* BiSeCl (bismuth selenide chloride) (space group Pnma, No. 62): r²SCAN+rVV10 mean on site force constant (Bi) 97 N/m, mean on site force constant (Se) 107 N/m, mean on site force constant (Cl) 49 N/m
* MoO6ScSn (space group P4_2nm, No. 102): PBEsol+U highest polar longitudinal frequency 758 cm-1
* double perovskite Ba2DyO6Sb, electrons as charge carriers: HSE Seebeck coefficient at 300 K (doping 1e+18 per cm³) -367 μV/K, Seebeck coefficient at 300 K (doping 1e+19 per cm³) -180 μV/K, Seebeck coefficient at 300 K (doping 1e+20 per cm³) -53 μV/K
* CdCu2SeSnTe3 (space group Cm, No. 8), at 300 K: r²SCAN+rVV10 lattice thermal conductivity 4.2 W/(m K), isotopically pure lattice thermal conductivity 4.2 W/(m K), lattice thermal conductivity in 100 nm grains 2.2 W/(m K), lattice thermal diffusivity 3.0 mm²/s, isochoric heat capacity 1.42 MJ/(m³ K), heat capacity weighted anharmonic linewidth percent of frequency 2.3
* As4MgSn2Zn (space group I-4, No. 82), electrons as charge carriers: HSE06 with spin–orbit coupling highest power factor over relaxation time (300 K) 3.5 ×10¹⁰ W/(m K² s), highest power factor over relaxation time (600 K) 12 ×10¹⁰ W/(m K² s), highest power factor over relaxation time (900 K) 26 ×10¹⁰ W/(m K² s)
* La4O4Se3 (space group Amm2, No. 38), holes: r²SCAN with spin–orbit coupling Seebeck coefficient at 300 K (doping 1e+18 per cm³) 675 μV/K, Seebeck coefficient at 300 K (doping 1e+19 per cm³) 477 μV/K, Seebeck coefficient at 300 K (doping 1e+20 per cm³) 280 μV/K, Seebeck coefficient at 300 K (doping 1e+21 per cm³) 83 μV/K
* wurtzite MgTe (space group P63mc), at 300 K: r²SCAN+rVV10 frequency below which heat is carried (50%) 34 cm-1, frequency below which heat is carried (90%) 76 cm-1
* Sc2O2S (scandium oxysulphide) (space group P-3m1, No. 164), holes: r²SCAN with spin–orbit coupling Seebeck coefficient at 300 K (doping 1e+18 per cm³) 586 μV/K, Seebeck coefficient at 300 K (doping 1e+19 per cm³) 390 μV/K, Seebeck coefficient at 300 K (doping 1e+20 per cm³) 209 μV/K, Seebeck coefficient at 300 K (doping 1e+21 per cm³) 59 μV/K
* MnO6PtSn (space group P4_2nm, No. 102): r²SCAN+U rms displacement at 298 K (O, c) 0.059 Å, rms displacement at 298 K (O, perpendicular to c) 0.084 Å
* Ga2S2Se (space group Cc, No. 9), at 600 K: r²SCAN median free path (heat carriers) 45 nm, median speed (heat carriers) 2.2 km/s, median lifetime (heat carriers) 18 ps
* O11SrV6 (space group Cc, No. 9): r²SCAN+U rms displacement along one axis at 0 K (Sr) 0.044 Å, rms displacement along one axis at 0 K (V) 0.038 Å, rms displacement along one axis at 0 K (O) 0.054 Å
* SSeSn (space group C2/m, No. 12), at 300 K: r²SCAN+rVV10 lattice thermal conductivity (a) 1.8 W/(m K), lattice thermal conductivity (b) 12 W/(m K), lattice thermal conductivity (c) 12 W/(m K)
* ErScS3 (space group Pnma), at 600 K: r²SCAN frequency below which heat is carried in 100 nm grains (50%) 59 cm-1, frequency below which heat is carried in 100 nm grains (90%) 270 cm-1
* Ge3Na2P3 (space group C2/m, No. 12): r²SCAN rms displacement along one axis at 0 K (Na) 0.081 Å, rms displacement along one axis at 0 K (Ge) 0.044 Å, rms displacement along one axis at 0 K (P) 0.052 Å
* CuInSe3Zr (space group Cmcm, No. 63), electrons as charge carriers: r²SCAN with spin–orbit coupling (remark: The undoped crystal's own electrons and holes change the coefficient by 10 μV/K or more up to 10¹⁹ per cm³ at 600 K and up to 10²⁰ at 900 K, and the second set's often at heavier doping and lower temperature too. Those values hang on the gap, and on giving electrons and holes the same relaxation time. r2SCAN usually makes a gap too narrow. HSE06 gives these bands a gap of 0.78 eV) Seebeck coefficient at 300 K (doping 1e+18 per cm³) -560 μV/K, Seebeck coefficient at 300 K (doping 1e+19 per cm³) -367 μV/K, Seebeck coefficient at 300 K (doping 1e+20 per cm³) -197 μV/K, Seebeck coefficient at 300 K (doping 1e+21 per cm³) -40 μV/K
* α-YDS (space group P-1, No. 2), at 600 K: r²SCAN frequency below which heat is carried in 100 nm grains (50%) 85 cm-1, frequency below which heat is carried in 100 nm grains (90%) 345 cm-1
* AsIrSb (space group P2_1/c, No. 14), holes: r²SCAN with spin–orbit coupling (remark: The undoped crystal's own electrons and holes change the coefficient by 10 μV/K or more up to 10¹⁸ per cm³ at 900 K, and the second set's often at heavier doping and lower temperature too. Those values hang on the gap, and on giving electrons and holes the same relaxation time. r2SCAN usually makes a gap too narrow. HSE06 gives these bands a gap of 1.22 eV) Seebeck coefficient at 900 K (doping 1e+18 per cm³) 427 μV/K, Seebeck coefficient at 900 K (doping 1e+19 per cm³) 510 μV/K, Seebeck coefficient at 900 K (doping 1e+20 per cm³) 323 μV/K, Seebeck coefficient at 900 K (doping 1e+21 per cm³) 147 μV/K
* AgF6InNi (space group P-31c, No. 163), at 300 K: r²SCAN+U lattice thermal conductivity 1.5 W/(m K), isotopically pure lattice thermal conductivity 1.5 W/(m K), lattice thermal conductivity in 100 nm grains 1.3 W/(m K), lattice thermal diffusivity 0.60 mm²/s, isochoric heat capacity 2.48 MJ/(m³ K), heat capacity weighted anharmonic linewidth percent of frequency 4.1
* Al4SnO7 (space group Pmn21), at 300 K: r²SCAN median free path (heat carriers) 85 nm, median speed (heat carriers) 2.9 km/s, median lifetime (heat carriers) 28 ps
* Na4O5Te (space group P-1, No. 2): r²SCAN calculated band gap 2.90 eV
* AgAlGeTe4 (space group I-4): r²SCAN refractive indices for light polarised (across c) 3.177, refractive indices for light polarised (along c) 3.220
* Co2NiO4Si (space group Cm, No. 8), at 600 K: r²SCAN+U frequency below which heat is carried (50%) 65 cm-1, frequency below which heat is carried (90%) 153 cm-1
* MgMn3CrO8 (space group Cm): r²SCAN+U and HSE06 (remark: signs depend on the cell's orientation) piezoelectric stress coefficient (e11) 0.01 C/m², piezoelectric stress coefficient (e12) -0.18 C/m², piezoelectric stress coefficient (e13) -0.06 C/m², piezoelectric stress coefficient (e15) -0.15 C/m², piezoelectric stress coefficient (e24) -0.14 C/m², piezoelectric stress coefficient (e26) -0.12 C/m²
* BBr2O3RbZn2 (space group R32, No. 155): r²SCAN electronic permittivity 2.55, ionic permittivity 2.18, refractive index 1.60, birefringence 0.036, reflectance below the gap 0.053, electronic polarisability 17.2 Å³ per formula unit